| Compound | Method | Shortest distance across [Å] | Interface dipole [eV] |
|---|---|---|---|
| cubic TiW(111) [bcc (111)]/cubic CaF2(111) stack | r2SCAN+rVV10 | 2.06 | 0.67 |